DFT results

According to DFT (PBE), an AsSiTa(100) slab (space group P4/nmm) (7.0 Å thick film) has a mean distance to the closest neighbouring atom of 2.583 Å, a film thickness measured between the outermost atomic centers of 5.278 Å and a closest atom–atom distance of 2.474 Å.
According to DFT (PBEsol), a thin film exposing the (100) face of PbSnTe4Tl2 (t_film ≈ 7 Å, surface ∥ parent {0001}_hex, In replacing the outermost Tl) has a mean distance to the closest neighbouring atom of 2.935 Å, a distance between the outermost atomic planes of 5.809 Å and a distance from a substituted site to the nearest host atom in the film of 2.831 Å.
According to PBE+D3(BJ), a 2D sheet of MnS2 (space group P-1) (1-layer slab) has a hole effective mass (harmonic mean over directions) of 1.851 m_e.
At the PBE+D3(BJ) level, MoReS2Se2 (space group P21/m) shows a cell length a of 5.536 Å, a lattice constant b of 3.171 Å, a c of 12.54 Å, a density of 7.606 g cm⁻³, a mean distance to the closest neighbouring atom of 2.427 Å and a ∠(a, c) of the conventional cell of 90.50 °.
According to PBE+D3(BJ), selenium-site arsenic (site 1 of 3) in ordered W0.75Mo0.25Se0.75Te1.25 (space group Pm) (substitution level 1/6) has a substitution energy of 0.96 eV.
According to DFT (PBE), an ordered Ge0.25Si0.75(001) slab (space group C2/m) (H-passivated thin film, t = 6.7 Å) has a conduction band minimum below the vacuum level of 3.50 eV.
According to DFT (PBE), an AlB2-type B2Sc(11-20) slab (space group P6/mmm) (6.3 Å thick film) has a computed energy band gap of 0.00 eV. Experimentally, bulk B2Sc (P6/mmm) has a band gap of 0 eV (a metal, no gap).
At the PET-OMat-S (machine-learned potential) level, a Ge3NbSi3Ta2(001) slab (space group C2) (13.3 Å thick film) shows a γ_surf of 1.71 J/m2.